DFT results

H at the Ir Σ3 (112)[1-10] symmetric tilt GB (fcc), energetically preferred site, 0.72 nm² of boundary area per solute atom by r2SCAN meta-GGA -> shortest H-Ir distance from the solute 1.76 Å, Bader charge of the H solute -0.08 e, Voronoi volume of the H solute 10.2 Å³